First-principles data

tetragonal BiGeInSe4 (I-4m2) by GGA-PBEsol => volumetric mass density 6.552 g/cm³, ⟨dNN⟩ 2.700 Å, lattice parameter a 5.715 Å, c 11.05 Å, mean distance d_avg of the 6 nearest atoms from the In site 2.803 Å
orthorhombic ordered Na0.25K0.75H (Pmmm) by r²SCAN => volumetric mass density 1.468 g/cm³, ⟨dNN⟩ 2.658 Å, lattice parameter a 3.822 Å, unit-cell edge length b 5.496 Å, c 7.773 Å, mean distance d_avg of the 6 nearest atoms from the K site 2.768 Å
ThPt2 (Fd-3m) by r²SCAN => volumetric mass density 17.41 g/cm³, ⟨dNN⟩ 2.917 Å, lattice parameter a 7.800 Å, mean distance d_avg of the 6 nearest atoms from the Pt site 2.758 Å
orthorhombic Ta3N5 (tantalum nitride) (Imm2) by DFT-LDA => volumetric mass density 11.37 g/cm³, ⟨dNN⟩ 2.008 Å, lattice parameter a 3.383 Å, unit-cell edge length b 10.55 Å, c 5.017 Å, avg. 1NN shell distance (Ta site) 2.064 Å; vs measured: Ta3N5 (Ti3O5 type, C2/m): density = 10.04 g/cm³ (calculated from lattice constants, electron diffraction)
tetragonal AsGePZn2 (P4mm) by GGA-PBE => volumetric mass density 4.942 g/cm³, ⟨dNN⟩ 2.534 Å, lattice parameter a 4.066 Å, c 6.288 Å, mean distance d_avg of the 9 nearest atoms from the Ge site 2.950 Å
monoclinic ordered HfS0.75Se0.75Te0.5 (Pm) by PBE+D3(BJ) => volumetric mass density 7.245 g/cm³, ⟨dNN⟩ 2.611 Å, lattice parameter a 6.260 Å, unit-cell edge length b 3.698 Å, c 12.90 Å, angle β between the conventional lattice vectors a and c 90.04 deg
tetragonal Ru2N (ruthenium nitride) (I4_1/amd) by GGA-PBEsol => volumetric mass density 10.81 g/cm³, ⟨dNN⟩ 2.016 Å, lattice parameter a 4.023 Å, c 8.205 Å, mean distance d_avg of the 3 nearest atoms from the Ru site 2.074 Å
GaAlP2 (P3m1) by GGA-PBE => volumetric mass density 3.155 g/cm³, ⟨dNN⟩ 2.382 Å, lattice parameter a 3.884 Å, c 6.390 Å, mean distance d_avg of the 4 nearest atoms from the P site 2.385 Å